According to HSE06, S substituting for O (site 1 of 2) in Mn2InTaO6 in R3 (1 out of 24) has a computed largest gap near EF of 2.937 eV, a computed highest occupied to lowest unoccupied eigenvalue gap of 2.937 eV, a total magnetic moment per cell of 0.000 Bohr magnetons and a highest spin magnetic moment among all atomic sites of 4.378 Bohr magnetons.
At the rSCAN level, RuAsP in P2/m shows a computed largest gap near EF of 0.280 eV and a computed highest occupied to lowest unoccupied eigenvalue gap of 0.280 eV. Experimentally, RuAsP (phase not stated) has a band gap of 0.8 eV.
According to r2SCAN, CdHg2Zn3S6 in P3m1 has a computed largest gap near EF of 0.767 eV and a computed highest occupied to lowest unoccupied eigenvalue gap of 0.767 eV.
According to HSE06, AuAgF6 in P312 has a computed largest gap near EF of 2.541 eV and a computed highest occupied to lowest unoccupied eigenvalue gap of 2.541 eV.